Crystal  System  Theory  Remark  Onset of the O K-edge absorption (where the cross-section reaches 0.25 Mb) [eV]  Centroid of the O K-edge absorption (over 528 to 548 eV) [eV]  Peak energy of the O K-edge absorption (1st of 4 peaks) [eV]  Peak energy of the O K-edge absorption (2nd of 4 peaks) [eV]  Peak energy of the O K-edge absorption (3rd of 4 peaks) [eV]  Peak energy of the O K-edge absorption (4th of 4 peaks) [eV]
amorphous InGaZnO4 of low density (5.53 g/cm³)  O atom (neighbours Ga at 1.85 Å (which has 3 O), Zn at 1.94 Å (4 O), In at 2.12 Å (6 O); 2.89 Å from the defect) at an O vacancy (charge 0; the missing O was bonded to 1 In, 1 Ga and 1 Zn; nearest metals Ga at 1.6 Å, In at 1.8 Å, Zn at 1.9 Å, Zn at 3.1 Å and Zn at 3.1 Å), 1 eV broadening, energy scale calibrated to ZnO's measured peak  LAK with a full core hole on r2SCAN geometries  such values missed their lab check; a learned potential made the glass; includes a lasting rearrangement of the glass  531.56  538.60  533.2  535.8  540.2  544.4